Ta4N3 (I4/mmm), Al_N, ordered alloy, lowest-energy inequivalent site, rich limits from the pure elements or spontaneous vacancy formation, competing phases ignored
functional: optB86b-vdW on r²SCAN geometries
remark: not checked against measurements
solution energy of Al under Ta-rich conditions, relative to bulk Al: 5.50 eV
solution energy of Al under N-rich conditions, relative to bulk Al: 6.56 eV

amorphous Ga2O3, Ga atom (neighbours O at 1.89, 1.92 and 1.97 Å; H at 1.55 Å; nearest metal Ga at 3.12 Å; 1.55 Å from the defect) at interstitial H (charge -1; as H on metal; nearest metals Ga at 1.6 Å, Ga at 2.4 Å, Ga at 2.6 Å, Ga at 2.9 Å and Ga at 2.9 Å)
functional: r²SCAN
remark: such values missed their lab check; a learned potential made the glass; the structure isn't a minimum in HSE06; usually not the lowest form at this charge; the sign means little, as η is near 1
⁷¹Ga quadrupole coupling C_Q (eQV_zz/h): 17.2 MHz
asymmetry parameter η of the electric field gradient tensor: 0.92

N2 dissociation (N2* → 2 N*) on Mo(110) with 7.1 preadsorbed NH per nm², slab area 1.12 × 10⁻¹⁴ cm² per cell
functional: harmonic transition-state theory on optB88-vdW//rev-vdW-DF2
remark: the same calculation in rev-vdW-DF2 missed its lab check on clean surfaces' barriers; the layer has a lower arrangement that the search missed; the layer rearranges into a higher form than its reference, and a lower one may exist; the search may have missed a lower arrangement of the layer; any barrier to entering the layer is left out
log10 of the probability of reaction per impinging gas molecule at 300 °C, provided the layer does not block it: -0.6

gas-phase ligand-exchange TS for TiI4 + TiCl4 → TiClI3 + TiCl3I, step 2 of 2 along the singlet reaction coordinate
functional: ωB97X-D3(BJ)
Ti–I separation for the bond created by the reaction: 2.54 Å
bond order (Mayer) of the Ti–I bond formed on going from reactants to products: 1.13